Calculated properties

According to PET-OMat-S (machine-learned potential), AlV2 [Cmcm, orthorhombic] has a lowest optical phonon at the zone centre (negative if imaginary) of 143.5 cm⁻¹. According to MACE-MPA-0 (machine-learned potential), As2Ba2Os [I4/mmm, tetragonal] has a lowest optical phonon at the zone centre (negative if imaginary) of 21.48 cm⁻¹. At the PET-OMat-S (machine-learned potential) level, GeNbTa [I4/mmm, tetragonal] shows a lowest optical phonon at the zone centre (negative if imaginary) of 74.99 cm⁻¹. According to SevenNet-l3i5 (machine-learned potential), Co5Mo2Ru [Amm2, orthorhombic] has a lowest optical phonon at the zone centre (negative if imaginary) of 76.42 cm⁻¹. At the PET-OMat-S (machine-learned potential) level, Ge3HfSiW [C2, monoclinic] shows a lowest optical phonon at the zone centre (negative if imaginary) of 90.86 cm⁻¹. At the HSE level, Al6Ga2Rh [P-62m, hexagonal] shows a lowest optical phonon at the zone centre (negative if imaginary) of 91.40 cm⁻¹. According to SevenNet-l3i5 (machine-learned potential), Al3Co4Ni2 [P-3m1, trigonal] has a lowest optical phonon at the zone centre (negative if imaginary) of 28.93 cm⁻¹. According to HSE, Cu3Rh5 [Cmmm, orthorhombic] has a lowest optical phonon at the zone centre (negative if imaginary) of 100.3 cm⁻¹. According to SevenNet-l3i5 (machine-learned potential), InGaSb2 [R-3m] has a lowest optical phonon at the zone centre (negative if imaginary) of 31.58 cm⁻¹. At the r²SCAN level, CoMoTi [Imm2, orthorhombic] shows a lowest optical phonon at the zone centre (negative if imaginary) of 157.1 cm⁻¹. According to r²SCAN, BaB2O4 (BBO) [R3c, rhombohedral] (uniaxial [0001] strain of +1%) has a lowest optical phonon at the zone centre (negative if imaginary) of 51.86 cm⁻¹, a mean electronic relative permittivity of 2.677, a long-wavelength refractive index (mean over directions) of 1.636 and a birefringence (extraordinary less ordinary index) of -0.118. In the lab, unstrained BaB2O4 (β, R3c) shows a refractive index of 1.66 (single crystal) and a size of the birefringence of 0.11. According to r²SCAN, a sheet of B2NP (on the lattice of B2NAs) has a lowest optical phonon at the zone centre (negative if imaginary) of 216.5 cm⁻¹.